Calculated properties

With DFT-r2SCAN, we obtain for a (010)-oriented monoclinic Dy2O3 surface (Dy2O3 termination above Dy2O3) (remark: 4f levels left out) an occupied surface-state energy relative to the VBM of 0.27 eV, a depth of empty surface states below the conduction band minimum of 0.90 eV and a mean of the two principal surface stresses (tension positive) of 0.3 N/m.
Calculations on the (010) surface of MgSn2F6 (P21/c) (ending in F over F and SnF) with DFT-r2SCAN yield an occupied surface-state energy relative to the VBM of 0.23 eV and a mean of the two principal surface stresses (tension positive) of 0.1 N/m.
Calculations on the (001) surface plane of ferruccite (NaBF4) (Cmcm) (F termination above NaBF2) with DFT-r2SCAN yield an occupied surface-state energy relative to the VBM of 0.16 eV and a mean of the two principal surface stresses (tension positive) of 0.3 N/m.
With DFT-r2SCAN, we obtain for a (100)-oriented tetragonal AgSrTeF surface (P4/nmm) (AgSrTeF termination above AgSrTeF) an occupied surface-state energy relative to the VBM of 0.67 eV and a mean of the two principal surface stresses (tension positive) of -0.5 N/m.